{"compound": "amorphous oxide of Ga and Zn in the atomic ratio 1:2", "system": "O atom (bonded to 3 Zn; to 4 Zn without the defect; 2.96 Å from the defect) at interstitial H (charge -1; as H on metal; nearest metals Zn at 1.6 Å, Zn at 1.6 Å, Zn at 2.6 Å, Zn at 2.8 Å and Zn at 3.5 Å)", "method": "LAK on r2SCAN geometries", "remark": "such values missed their lab check; a learned potential made the glass; usually not the lowest form at this charge; includes a lasting rearrangement of the glass", "quadrupole coupling C_Q of ¹⁷O [MHz]": 4.19}
{"compound": "amorphous InGaZnO4 of low density (5.53 g/cm³)", "system": "O atom (bonded to 1 In and 2 Zn; 3.78 Å from the defect) at interstitial H (charge +1; as a hydroxyl; nearest metals Zn at 2.5 Å, Zn at 2.5 Å, In at 2.8 Å, Zn at 3.4 Å and In at 3.5 Å)", "method": "HSE06 on r2SCAN geometries", "remark": "such values missed their lab check; a learned potential made the glass", "quadrupole coupling C_Q of ¹⁷O [MHz]": 5.04}
{"compound": "amorphous In-Ga-Zn-O (In:Ga:Zn = 3:1:1)", "system": "O atom (bonded to 2 Ga and 1 Zn; 3.47 Å from the defect) at an O vacancy holding two H (charge 0; as two H on metals; the missing O was bonded to 1 In and 3 Zn; nearest metals Zn at 1.9 Å, Zn at 2.1 Å, In at 2.1 Å, Zn at 2.8 Å and Zn at 3.3 Å)", "method": "LAK on r2SCAN geometries", "remark": "such values missed their lab check; a learned potential made the glass", "quadrupole coupling C_Q of ¹⁷O [MHz]": 4.02}
{"compound": "amorphous In-Zn oxide (In:Zn = 1:3)", "system": "O atom (bonded to 4 Zn; 3.50 Å from the defect) at interstitial H (charge -1; as a hydroxyl; nearest metals Zn at 2.2 Å, Zn at 2.3 Å, Zn at 2.4 Å, Zn at 2.6 Å and In at 2.8 Å)", "method": "LAK on r2SCAN geometries", "remark": "such values missed their lab check; a learned potential made the glass; it may ionize in a larger cell; metals trap two of the electrons, and in HSE06 such forms are almost never as stable as charge +1", "quadrupole coupling C_Q of ¹⁷O [MHz]": 4.91}
{"compound": "amorphous In-Ga-Zn-O (In:Ga:Zn = 2:1:3)", "system": "O atom (bonded to 1 In and 2 Zn; 3.97 Å from the defect) at interstitial H (charge -1; as H on metal; nearest metals Ga at 1.7 Å, Zn at 2.0 Å, Zn at 2.4 Å, Zn at 2.8 Å and Zn at 3.2 Å)", "method": "r²SCAN", "remark": "such values missed their lab check; a learned potential made the glass; usually not the lowest form at this charge", "quadrupole coupling C_Q of ¹⁷O [MHz]": 5.46, "field-gradient asymmetry η": 0.47}
{"compound": "amorphous oxide of In and Ga in the atomic ratio 3:1", "system": "O atom (bonded to 3 In and 1 Ga; 3.78 Å from the defect) at an O vacancy (charge +2; the missing O was bonded to 3 In; nearest metals In at 2.3 Å, In at 2.4 Å, In at 2.5 Å, In at 2.8 Å and Ga at 3.7 Å)", "method": "HSE06 on r2SCAN geometries", "remark": "such values missed their lab check; a learned potential made the glass", "quadrupole coupling C_Q of ¹⁷O [MHz]": 1.53}
{"compound": "amorphous In-Ga-Zn oxide (In:Ga:Zn = 4:1:1)", "system": "O atom (bonded to 4 In; 3.41 Å from the defect) at interstitial H (charge +1; as a hydroxyl; nearest metals In at 2.3 Å, In at 2.6 Å, Zn at 2.6 Å, In at 2.6 Å and In at 2.8 Å)", "method": "r²SCAN", "remark": "such values missed their lab check; a learned potential made the glass", "quadrupole coupling C_Q of ¹⁷O [MHz]": 2.17, "field-gradient asymmetry η": 0.29}
{"compound": "amorphous In-Ga-Zn oxide (In:Ga:Zn = 1:3:2)", "system": "O atom (bonded to 2 Ga and 1 Zn; 2.57 Å from the defect) at an O vacancy holding one H (charge +1; as H on metal; the missing O was bonded to 3 Ga; nearest metals Ga at 1.7 Å, Ga at 1.9 Å, Ga at 2.0 Å, Zn at 3.5 Å and Zn at 3.5 Å)", "method": "r²SCAN", "remark": "such values missed their lab check; a learned potential made the glass", "quadrupole coupling C_Q of ¹⁷O [MHz]": 4.91, "field-gradient asymmetry η": 0.52}
{"compound": "amorphous oxide of In and Ga in the atomic ratio 1:1", "system": "O atom (bonded to 3 In and 1 Ga at 2.12 to 2.22 Å), melt-quench model no. 2, without defects", "method": "r2SCAN with semicore states", "remark": "such values missed their lab check; a learned potential made the glass", "quadrupole coupling C_Q of ¹⁷O [MHz]": 3.08}
{"compound": "amorphous In-Ga-Zn oxide (In:Ga:Zn = 1:1:4)", "system": "O atom (bonded to 4 Zn; 2.64 Å from the defect) at interstitial H (charge -1; as H on metal; nearest metals Zn at 1.7 Å, Zn at 1.8 Å, Zn at 2.4 Å, Zn at 2.6 Å and Zn at 2.6 Å)", "method": "r²SCAN", "remark": "such values missed their lab check; a learned potential made the glass; usually not the lowest form at this charge", "quadrupole coupling C_Q of ¹⁷O [MHz]": 3.04, "field-gradient asymmetry η": 0.66}
{"compound": "amorphous In-Ga-Zn-O (In:Ga:Zn = 2:2:1)", "system": "O atom (bonded to 2 In, 1 Ga and 1 Zn; 3.52 Å from the defect) at interstitial H (charge -1; as a hydroxyl; nearest metals In at 2.6 Å, In at 2.6 Å, In at 2.7 Å, Ga at 2.8 Å and In at 2.8 Å)", "method": "r²SCAN", "remark": "such values missed their lab check; a learned potential made the glass; it may ionize in a larger cell; metals trap two of the electrons, and in HSE06 such forms are almost never as stable as charge +1", "quadrupole coupling C_Q of ¹⁷O [MHz]": 3.68, "field-gradient asymmetry η": 0.40}
{"compound": "amorphous In-Ga-Zn oxide (In:Ga:Zn = 5:1:6)", "system": "O atom (bonded to 1 In and 3 Zn; 3.05 Å from the defect) at an O vacancy (charge 0; the missing O was bonded to 1 In, 1 Ga and 2 Zn; nearest metals Ga at 1.7 Å, In at 1.8 Å, Zn at 1.9 Å, Zn at 2.8 Å and Zn at 2.9 Å)", "method": "HSE06 on r2SCAN geometries", "remark": "such values missed their lab check; a learned potential made the glass", "quadrupole coupling C_Q of ¹⁷O [MHz]": 1.58}
{"compound": "amorphous In-Ga-Zn-O (In:Ga:Zn = 2:1:1)", "system": "O atom (bonded to 1 In, 1 Ga and 1 Zn; 2.67 Å from the defect) at interstitial H (charge -1; as a hydroxyl; nearest metals Ga at 2.4 Å, In at 2.7 Å, In at 2.9 Å, Zn at 2.9 Å and In at 3.1 Å)", "method": "HSE06 on r2SCAN geometries", "remark": "such values missed their lab check; a learned potential made the glass; the structure isn't a minimum in HSE06; it may ionize in a larger cell; metals trap two of the electrons, and in HSE06 such forms are almost never as stable as charge +1; includes a lasting rearrangement of the glass", "quadrupole coupling C_Q of ¹⁷O [MHz]": 5.83}
{"compound": "amorphous In2O3", "system": "O atom (bonded to 3 In at 2.04 to 2.10 Å) (the 2nd highest in coupling of 3 such), melt-quench model no. 1, without defects", "method": "r²SCAN", "remark": "such values missed their lab check; a learned potential made the glass", "quadrupole coupling C_Q of ¹⁷O [MHz]": 3.78, "field-gradient asymmetry η": 0.13}
{"compound": "amorphous In-Zn oxide (In:Zn = 1:2)", "system": "O atom (bonded to 1 In and 3 Zn; 3.19 Å from the defect) at interstitial H (charge +1; as a hydroxyl; nearest metals Zn at 2.4 Å, Zn at 2.6 Å, Zn at 2.6 Å, In at 2.7 Å and In at 2.8 Å)", "method": "LAK on r2SCAN geometries", "remark": "such values missed their lab check; a learned potential made the glass", "quadrupole coupling C_Q of ¹⁷O [MHz]": 2.12}
{"compound": "amorphous In-Ga-Zn oxide (In:Ga:Zn = 2:1:2)", "system": "O atom (bonded to 2 In and 2 Zn; 3.27 Å from the defect) at interstitial H (charge -1; as a hydroxyl; nearest metals Zn at 2.4 Å, In at 2.5 Å, Zn at 2.7 Å, Zn at 2.7 Å and In at 2.9 Å)", "method": "r²SCAN", "remark": "such values missed their lab check; a learned potential made the glass; metals trap two of the electrons, and in HSE06 such forms are almost never as stable as charge +1; includes a lasting rearrangement of the glass", "quadrupole coupling C_Q of ¹⁷O [MHz]": 1.43, "field-gradient asymmetry η": 0.20}
{"compound": "amorphous Ga2O3", "system": "O atom (bonded to 3 Ga; 3.52 Å from the defect) at interstitial H (charge -1; as H on metal; nearest metals Ga at 1.5 Å, Ga at 3.0 Å, Ga at 3.1 Å, Ga at 3.1 Å and Ga at 3.2 Å)", "method": "LAK on r2SCAN geometries", "remark": "such values missed their lab check; a learned potential made the glass; usually not the lowest form at this charge; the sign means little, as η is near 1", "quadrupole coupling C_Q of ¹⁷O [MHz]": 4.21}
{"compound": "amorphous In-Ga-Zn-O (In:Ga:Zn = 10:1:1)", "system": "O atom (bonded to 2 In and 1 Ga at 1.83 to 2.13 Å) (the higher in coupling of 2 such), melt-quench model no. 1, without defects", "method": "r²SCAN", "remark": "such values missed their lab check; a learned potential made the glass", "quadrupole coupling C_Q of ¹⁷O [MHz]": 4.66, "field-gradient asymmetry η": 0.47}
{"compound": "amorphous In-Ga-Zn-O (In:Ga:Zn = 3:1:2)", "system": "O atom (bonded to 2 In, 1 Ga and 1 Zn; 2.68 Å from the defect) at interstitial H (charge -1; as H on metal; nearest metals Zn at 1.8 Å, In at 1.9 Å, Zn at 2.5 Å, In at 2.7 Å and Ga at 3.3 Å)", "method": "LAK on r2SCAN geometries", "remark": "such values missed their lab check; a learned potential made the glass; usually not the lowest form at this charge; includes a lasting rearrangement of the glass", "quadrupole coupling C_Q of ¹⁷O [MHz]": -2.66}
{"compound": "amorphous In-Zn oxide (In:Zn = 2:1)", "system": "O atom (bonded to 2 In and 2 Zn; 2.78 Å from the defect) at interstitial H (charge -1; as a hydroxyl; nearest metals Zn at 2.3 Å, Zn at 2.5 Å, In at 2.7 Å, In at 2.9 Å and In at 2.9 Å)", "method": "LAK on r2SCAN geometries", "remark": "such values missed their lab check; a learned potential made the glass; it may ionize in a larger cell; metals trap two of the electrons, and in HSE06 such forms are almost never as stable as charge +1; includes a lasting rearrangement of the glass", "quadrupole coupling C_Q of ¹⁷O [MHz]": -1.09}
{"compound": "amorphous In-Ga-Zn oxide (In:Ga:Zn = 1:4:1)", "system": "O atom (bonded to 2 In and 2 Ga; to 1 In and 2 Ga without the defect; 2.21 Å from the defect) at an O vacancy (charge 0; the missing O was bonded to 1 In and 2 Ga; nearest metals Ga at 1.3 Å, Ga at 1.6 Å, In at 2.2 Å, In at 3.4 Å and Ga at 3.4 Å)", "method": "LAK on r2SCAN geometries", "remark": "such values missed their lab check; a learned potential made the glass", "quadrupole coupling C_Q of ¹⁷O [MHz]": -3.47}
{"compound": "amorphous In-Ga-Zn oxide (In:Ga:Zn = 3:2:1)", "system": "O atom (bonded to 2 In and 1 Ga; to 2 In and 2 Ga without the defect; 3.37 Å from the defect) at interstitial H (charge +1; as a hydroxyl; nearest metals Ga at 2.4 Å, Zn at 2.5 Å, Ga at 3.1 Å, In at 3.2 Å and Zn at 3.7 Å)", "method": "r²SCAN", "remark": "such values missed their lab check; a learned potential made the glass", "quadrupole coupling C_Q of ¹⁷O [MHz]": 3.40, "field-gradient asymmetry η": 0.62}
{"compound": "amorphous In-Ga-Zn-O (In:Ga:Zn = 5:1:3)", "system": "O atom (bonded to 3 In and 1 Zn; 2.80 Å from the defect) at interstitial H (charge +1; as a hydroxyl; nearest metals In at 2.5 Å, In at 2.6 Å, In at 2.7 Å, In at 2.7 Å and In at 3.0 Å)", "method": "HSE06 on r2SCAN geometries", "remark": "such values missed their lab check; a learned potential made the glass", "quadrupole coupling C_Q of ¹⁷O [MHz]": 3.96}